{"compound": "GaN (gallium nitride)", "system": "-1% uniaxial strain along [0001]", "method": "GGA-PBEsol", "average lateral strain [%]": 0.198}
{"compound": "hexagonal La₂O₃", "system": "+1% uniaxial strain along [11-20]", "method": "GGA-PBEsol", "average lateral strain [%]": -0.414}
{"compound": "wurtzite AlN", "space_group": "P63mc", "system": "+1.5% uniaxial strain along [11-20]", "method": "GGA-PBEsol", "average lateral strain [%]": -0.392}